Computed values

At the GGA-PBEsol level, an unsupported (111) film with a thickness of 0.41 nm, made of CoAl in Pm-3m (conduction along [10-1] at 300 K, decomposed by atomic-sphere projection, 5 layers of atoms, each face ending in aluminum) shows a share of the ballistic conductance (layer 1 from the top, Al) of 6.2 %, a share of the ballistic conductance (layer 2 from the top, Co) of 42.2 % and a share of the ballistic conductance (layer 3 from the top, Al) of 3.2 %.
At the PBEsol ΔSCF on r²SCAN+rVV10 geometries level, an N atom (in C4H13N2OZr; bonded to 2 C and Zr, and to Zr of the surface) of the adsorbed product of the step O-Zr(NMe2)3* + H2O → O-Zr(NMe2)2(OH)* + HNMe2 (earlier: Zr(NMe2)4 binds at O-H and loses NMe2 as HNMe2) on hydroxylated monoclinic ZrO2(-111) surface (4.5 bridging OH/nm²) (θ = 0.75 nm⁻²) (remark: its lab check passed, but had no case like this; the product may have lower forms) shows a core-level N 1s binding energy (from the vacuum level of the adsorbate-free surface, calibrated to one measured line) of 402.77 eV.